DFT (r2SCAN) predicts that orthorhombic Y3Pt2Sn3 in Cmcm has a minimum platinum–tin bond distance d_min of 2.66 Å and a minimum yttrium–platinum bond distance d_min of 3.03 Å.

DFT (r2SCAN) predicts that rhombohedral KIn(SeO4)2 in R-3 has a minimum selenium–oxygen bond distance d_min of 1.61 Å, a minimum indium–oxygen bond distance d_min of 2.15 Å and a minimum potassium–oxygen bond distance d_min of 2.99 Å.

DFT (r2SCAN) gives orthorhombic Y4Rh3Zn in Pmmm a minimum yttrium–rhodium bond distance d_min of 2.93 Å and a minimum yttrium–zinc bond distance d_min of 2.99 Å.

DFT (r2SCAN) gives monoclinic Rb2KTlF4 in P2/m a minimum potassium–fluorine bond distance d_min of 2.71 Å, a minimum thallium–fluorine bond distance d_min of 2.76 Å and a minimum rubidium–fluorine bond distance d_min of 2.77 Å.